{"compound": "nickel monoaluminide", "space_group": "Pm-3m, cubic", "system": "interstitial I, another low site, I takes a site of Al and pushes that atom out, I next to 8 Ni and 7 Al, one Al atom moved from its own site to a site of Ni, host Ni displaced off the lattice sites, 0.19 Å from the nearest ideal Al site", "method": "DFT (r2SCAN)", "lowest of the three local vibrational mode energies of I (host atoms fixed) [meV]": 15, "second-lowest of the three local vibrational mode energies of I (host atoms fixed) [meV]": 15, "highest vibrational mode energy ħω of I (host atoms fixed) [meV]": 17}